Computed values

Within harmonic transition-state theory on optB88-vdW//rev-vdW-DF2, CH3CH2OH* → CH3CH2O* + H* on Ru(0001) already carrying 9.8 × 10¹⁴ O adatoms/cm² (periodic surface cell of 1.02 square nanometres) (remark: the same calculation in rev-vdW-DF2 missed its lab check on clean surfaces' barriers) is found to have a log10 k_fwd (s⁻¹) at 200 °C of 1.7, a log10 k_fwd (s⁻¹) at 300 °C of 3.7, a log10 k_fwd (s⁻¹) at 400 °C of 5.2 and a log10 of the reverse rate coefficient in s⁻¹ per surface site at 300 °C, for unit coverages of the reacting species of 7.0.
Within harmonic transition-state theory on RPBE//rev-vdW-DF2, the reaction N2H4* → NH2NH* + H* on Ir(211) precovered with 1.6 acac per nm² (1.82 nm² cell, acac: acetylacetonate) (remark: the layer rearranges into a higher form than its reference, and a lower one may exist; the layer has a lower arrangement that the search missed; the layer rearranges into a lower form than its reference; the search may have missed a lower arrangement of the layer) is found to have a log10 k_fwd (s⁻¹) at 200 °C of 6.1, a log10 k_fwd (s⁻¹) at 300 °C of 7.4, a log10 k_fwd (s⁻¹) at 400 °C of 8.3 and a log10 of the reverse rate coefficient in s⁻¹ per surface site at 300 °C, for unit coverages of the reacting species of 2.7.
the elementary step *N2H4 → *NH2NH + *H on Rh(211) in the presence of 1.7 adsorbed MeCp per nm² (periodic surface cell of 1.78 square nanometres) was studied in harmonic transition-state theory on RPBE//rev-vdW-DF2 (remark: the layer has a lower arrangement that the search missed), where its log10 k_fwd (s⁻¹) at 200 °C equals 6.7, its log10 k_fwd (s⁻¹) at 300 °C equals 7.8, its log10 k_fwd (s⁻¹) at 400 °C equals 8.7 and its log10 of the reverse rate coefficient in s⁻¹ per surface site at 300 °C, for unit coverages of the reacting species equals 2.4.
the reaction MoCl5* + Zn* → MoCl4* + ZnCl* on Mo(110) precovered with 14.3 Zn per nm² (1.12 nm² cell) was studied in harmonic transition-state theory on rev-vdW-DF2 (remark: this method missed its lab check on clean surfaces' barriers; close to its periodic image, so may depend on the cell's size; the path may rise further; only an estimate, as no saddle converged; may be too fast, as any rise to the separated fragments isn't counted), where its lg(kf/s⁻¹) at 200 °C, site-normalised, unit coverages equals 10.1, its lg(kf/s⁻¹) at 300 °C, site-normalised, unit coverages equals 10.4 and its lg(kf/s⁻¹) at 400 °C, site-normalised, unit coverages equals 10.6.
Within harmonic transition-state theory on RPBE//rev-vdW-DF2, the reaction Mo((CH3)3CN)2(N(CH3)2)* → Mo((CH3)3CN)2* + N(CH3)2* on Mo/Si-terminated tetragonal MoSi2(110) is found to have a log10 k_fwd (s⁻¹) at 200 °C of 7.6, a log10 k_fwd (s⁻¹) at 300 °C of 8.6, a log10 k_fwd (s⁻¹) at 400 °C of 9.3 and a log10 of the reverse rate coefficient in s⁻¹ per surface site at 300 °C, for unit coverages of the reacting species of 3.7.
Within harmonic transition-state theory on RPBE//rev-vdW-DF2, H atom transfer from adsorbed N(CH3)2 to the Al-terminated NiAl(100) surface, leaving CH3NCH2* (remark: the barrier may be too low, as DFT didn't follow the whole path) is found to have a log10 k_fwd (s⁻¹) at 200 °C of 5.9, a log10 k_fwd (s⁻¹) at 300 °C of 7.2, a log10 k_fwd (s⁻¹) at 400 °C of 8.1 and a log10 of the reverse rate coefficient in s⁻¹ per surface site at 300 °C, for unit coverages of the reacting species of 2.8.
H loss from SiH3N(C(CH3)(NCH(CH3)2))(CH(CH3)2)* to give SiH2N(C(CH3)(NCH(CH3)2))(CH(CH3)2)* + H* on NiSi(111) (Ni/Si-terminated) was studied in harmonic transition-state theory on optB88-vdW//rev-vdW-DF2 (remark: the same calculation in rev-vdW-DF2 missed its lab check on barriers; a lower, chelated state may have been missed), where its log10 k_fwd (s⁻¹) at 200 °C equals 9.6, its log10 k_fwd (s⁻¹) at 300 °C equals 10.1 and its log10 k_fwd (s⁻¹) at 400 °C equals 10.5.
the reaction Al(CH3CH(CH2)CH3)2(Cp)* → Al(CH3CH(CH2)CH3)(Cp)* + CH3CH(CH2)CH3* on Al/Cu-terminated η2-CuAl(001) (axes b < c < a) was studied in harmonic transition-state theory on RPBE//rev-vdW-DF2 (remark: an adsorbate's ring lies on the surface, and has nearly left its metal; the reactant is unbound in this method, so this means little), where its log10 k_fwd (s⁻¹) at 200 °C equals 13.0, its log10 k_fwd (s⁻¹) at 300 °C equals 13.1 and its log10 k_fwd (s⁻¹) at 400 °C equals 13.1.
the reaction Ru(dmbd)(CO)2* → Ru(CO)2* + dmbd* on Al/Ru-terminated RuAl(110) (dmbd: 2,3-dimethylbutadiene) was studied in harmonic transition-state theory on RPBE//rev-vdW-DF2 (remark: the saddle is mainly another motion than the bond's breaking), where its log10 k_fwd (s⁻¹) at 200 °C equals -3.8, its log10 k_fwd (s⁻¹) at 300 °C equals -1.1, its log10 k_fwd (s⁻¹) at 400 °C equals 0.9 and its log10 of the reverse rate coefficient in s⁻¹ per surface site at 300 °C, for unit coverages of the reacting species equals -0.8.
Within harmonic transition-state theory on r2SCAN+rVV10//rev-vdW-DF2, the reaction SiI* → I* + Si* on Si/Ti-terminated C54-TiSi2(131) (axes a < b < c) (remark: the same calculation in rev-vdW-DF2 missed its lab check on barriers; no saddle was found on the path) is found to have a log10 k_fwd (s⁻¹) at 200 °C of 13.0, a log10 k_fwd (s⁻¹) at 300 °C of 13.1, a log10 k_fwd (s⁻¹) at 400 °C of 13.1 and a log10 of the reverse rate coefficient in s⁻¹ per surface site at 300 °C, for unit coverages of the reacting species of 8.5.